SiI3OCH(CH2N(CH3)2)(CH3) adsorbed on Ni/Si-terminated NiSi(111) precovered with 10.4 O per nm² (slab cell with a surface area of 1.54 nm²) was studied in rev-vdW-DF2 (remark: the surface itself rearranges; the layer rearranges into a lower form than its reference; an adsorbed state may be short-lived; the layer has a lower arrangement that the search missed; may include a further rebuilding of the surface), where its d(N_ads–Si_surf), shortest equals 1.97 Å, its longest C–C bond in the adsorbed species equals 1.53 Å, its length of the longest C-N bond within the adsorbed species equals 1.51 Å, its d_C–O of the adsorbed species equals 1.45 Å, its d_O–Si of the adsorbed species equals 1.63 Å and its length of the longest Si-I bond within the adsorbed species equals 2.48 Å.